{"compound": "gas-phase conversion of PtF6 to PtClF5 via protonolysis by HCl with release of HF", "method": "ωB97X-D3(BJ)", "reacting Pt-F bond length in reactant 1 [Å]": 1.82, "first-reactant Mayer bond order for the Pt–F bond that undergoes reaction": 0.93, "Hirshfeld charge of Pt in the first reactant [e]": 1.05, "length of the reacting H–Cl bond in the second reactant [Å]": 1.28, "Mayer bond order in reactant 2 of the H–Cl bond involved in the reaction": 0.99}